{"compound": "Ti2NbRuAl4", "space_group": "Pmmm, no. 47", "system": "neutral H interstitial defect (H_i), 32-site supercell, all Δμ = 0 relative to the elemental phases", "method": "r2SCAN+SOC", "formation energy [eV]": 0.16}
{"compound": "LaCo", "space_group": "P63/mmc, no. 194", "system": "Ru atom occupying a Co lattice site (RuCo), 1 out of 16", "method": "PBEsol", "lattice constant a [Å]": 4.678, "lattice constant c [Å]": 4.588, "mean distance from the doped site to its 2 nearest neighbours [Å]": 2.356, "change in volume per atom [%]": 0.901}
{"compound": "Y2RhAl8", "space_group": "P4/mmm, no. 123", "system": "Zn atom occupying an Al lattice site (ZnAl) (site 3 of 3), 6.25% Zn doping", "method": "r²SCAN", "lattice constant a [Å]": 4.261, "lattice constant c [Å]": 11.14, "mean distance from the doped site to its 11 nearest neighbours [Å]": 2.878, "change in volume per atom [%]": -0.229}
{"compound": "ordered SrPtSb0.5As1.5", "space_group": "Amm2, no. 38", "method": "r²SCAN", "volume [Å³ per atom]": 23.5}